formula; space group; case; theory; remark; result; observed
Lu2NO; Imma; -; DFT-r2SCAN; -; "electronic density of states near the Fermi level (within about 0.4 eV) 0.216 states/eV per atom; energy relative to the ordered R-3m structure 15.73 meV/atom"; -
Fe₃Sn; P6₃/mmc, No. 194; +1% [1-100] uniaxial strain; DFT-PBEsol; -; "electronic density of states near the Fermi level (within about 0.2 eV) 0.665 states/eV per atom; spin polarization P close to the Fermi level -5.85 %; largest local magnetic moment (spin contribution) 2.252 μB; energy relative to the unstrained structure 0.659 meV/atom; σ (uniaxial, tension positive) 1.452 GPa"; unstrained Fe3Sn (D0_19, P63/mmc): ordered moment = 2.27 μB (for Fe, 77 K)
Cr₄Zn₂CP; P-3m1, No. 164; -; DFT-PBEsol; -; formation enthalpy 0.0 eV per atom; -
MgY₂Ag; Ima2, No. 46; -; DFT-r2SCAN; -; cell volume per atom 26 Å³ per atom; -
Ba₂CoPO₆; Fm-3m, No. 225; in the ferromagnetic phase; DFT-PBEsol; -; net magnetic moment μ 0.4 Bohr magnetons per atom; -
InSbS3; Cmc21; on the lattice of InSbSe3; HSE06+D3; -; calculated minimum direct band gap 1.778 eV; -
BNH₅Br; Cmc2₁, No. 36; -; rev-vdW-DF2; doubtful; mh* (harmonic average over directions) 1.457 m_0; -
CsRbIrCl₄Br₂; I-4m2, No. 119; -; DFT-PBEsol; doubtful: the average over energy may be far from the value at the Fermi level itself, and can even change the other way; electronic density of states near the Fermi level (within about 0.2 eV) 0.784 states/eV per atom; -
ErIrSi₃; I4mm, No. 107; -; MGGAC; -; "electronic density of states near the Fermi level (within about 0.2 eV) 1.092 states/eV per atom; spin polarization P close to the Fermi level -79.70 %; largest local magnetic moment (spin contribution) 2.629 μB"; -
NiAgCu₂; P2/m, No. 10; +2% biaxial strain in (100), no Poisson relaxation; HSE12s; -; calculated electronic band gap 0.0 eV; -
Hf3Pd2Pb3; P-62m; -; DFT-r2SCAN; -; electronic density of states near the Fermi level (within about 0.2 eV) 0.559 states/eV per atom; -
Cr₃Au₅; Cmmm, No. 65; -; DFT-PBEsol; not the ground state; longest center-to-vertex distance in the Cr coordination polyhedron 3.132 angstrom; -